Simulation summary

Calculations on C5H9F4Hg2NO2 (#1) with GAM yield a calculated smallest direct gap of 2.574 eV.
Calculations on Hf5Se4 (#87) with PET-OMat-S (machine-learned potential) (remark: without LO-TO splitting) yield a top optical phonon of 201 cm-1.
Calculations on NiRu7 (#187) (under biaxial strain of -0.5% in the (10-10) plane) with r2SCAN yield a density of states within about 0.2 eV of the Fermi level of 1.081 states/eV per atom, an energy relative to the unstrained cell of 1.454 meV/atom and a mean in-plane stress, positive in tension of -3.191 GPa.
Calculations on HfIr2Cu (#123) with mBEEF yield a density of states within about 0.2 eV of the Fermi level of 0.787 states/eV per atom and a mean Fermi velocity of 3.214 10⁵ m/s.
With SevenNet-l3i5 (machine-learned potential), we obtain for ScZrNi4Al2 (#187) a bulk modulus of 144 GPa.
With r2SCAN, we obtain for AlVO3 (#12) (parallel spin configuration) a largest spin moment on one atom of 1.860 μB.
Calculations on NbCr3Al2C2 (#156) with LDA yield an energy of formation of -0.27 eV/atom.
With HSE06, we obtain for V2Ti4C3N3 (#156) an energy of formation of -0.83 eV/atom.
Calculations on Si2CGe (Pmc21) (-1% biaxial strain in the (100) plane) with CHGNet 0.3.0 (machine-learned potential) (remark: doubtful: it relaxed to a cell whose proportions differ from the given one's by over 8%) yield a volume of 14.8 Å³/atom.
Calculations on a sheet of InSbSiTe4 with HSE06@PBE (remark: doubtful) yield an ionization energy of 4.60 eV.
With HSE06, we obtain for Pd8TeSe (#5) ((001) plane strained biaxially by +2%, remaining dimensions unchanged) a density of states within about 0.2 eV of the Fermi level of 0.466 states/eV per atom.
Calculations on As2SSe2 (#12) with rMS-RPBEl yield a hole mass (harmonic mean over directions) of 0.442 m_e and a median energy of the optical transitions of 3.038 eV.
With PBEsol, we obtain for UZn2P2O10 (#12) a shear modulus (Hill average) of 36.87 GPa, a Young's modulus (Hill average) of 96.76 GPa, a Poisson's ratio (Hill average) of 0.312, a longitudinal speed of sound in a polycrystal of 5.135 km/s and a transverse speed of sound in a polycrystal of 2.683 km/s.
With MN15-L, we obtain for BaMgIn3 (#119) (at 3 gigapascals) a density of states within about 0.2 eV of the Fermi level of 0.315 states/eV per atom.
Calculations on a sheet of Cu2BrI with PBEsol+D3(BJ)+U (remark: doubtful) yield an ionization energy of 5.32 eV.
With HSE06, we obtain for K2NaTiOF5 (#107) an energy of formation of -3.19 eV/atom.
Calculations on Al2PAs (#115) with PBEsol yield a hole mass (harmonic mean over directions) of 0.299 m_e.
Calculations on Ba4In (#87) with r2SCAN yield a density of states within about 0.2 eV of the Fermi level of 0.942 states/eV per atom, a shear modulus (Hill average) of 6.33 GPa, a Young's modulus (Hill average) of 15.94 GPa, an elastic constant C11 of 14.67 GPa, an elastic constant C12 of 9.06 GPa and an elastic constant C13 of 6.74 GPa.
Calculations on Ag2SbInTe4 (#5) with PBEsol (remark: doubtful: it relaxed to a cell whose proportions differ from the given one's by over 8%) yield a calculated smallest direct gap of 0.896 eV.
Calculations on Sn3Ge7C2 (#8) with PET-OMAD-S (machine-learned potential) (remark: doubtful: it relaxed to a cell whose proportions differ from the given one's by over 8%) yield a bulk modulus of 62 GPa.
Calculations on C2H4Sb4 (#9) with evGW0@r²SCAN yield a calculated band gap of 1.94 eV.
Calculations on In3GaAs3P (#123) ((001) plane strained biaxially by +2.4%, remaining dimensions unchanged) with mTASK yield a density of states within about 0.2 eV of the Fermi level of 0.504 states/eV per atom.
Calculations on C28H14Cl2N4 (#2) (under biaxial strain of +2.25% in the (001) plane) with r²SCAN+D3(BJ) yield a longest distance from N to its first shell of neighbours of 1.322 Å and a strain normal to the (001) plane of -1.943 %.
Calculations on HfZr2N3 (#11) with MACE-MPA-0 (machine-learned potential) yield a shear modulus (Hill average) of 130.1 GPa, a Young's modulus (Hill average) of 333.9 GPa, a Poisson's ratio (Hill average) of 0.284, a longitudinal speed of sound in a polycrystal of 6.822 km/s, a transverse speed of sound in a polycrystal of 3.749 km/s and an elastic Debye temperature of 542.7 K.